DFT results

pristine Ir(111), surface Ir atom (bonded to 9 Ir, and to In of the adsorbate; level with the adsorbate-free surface's top heavy atom) beside intact adsorbed InCl3, 0.98 nm⁻² coverage / RPBE ΔSCF on r2SCAN+rVV10 geometries (remark: its lab check passed, but had no case like this; at best metastable, as a reacted form is lower) / Ir 4f7/2 core-level binding energy (CLBE, Fermi-level reference, aligned to one measured peak) 60.45 eV / Ir 4f7/2 relative binding energy (substrate line set to zero) -0.36 eV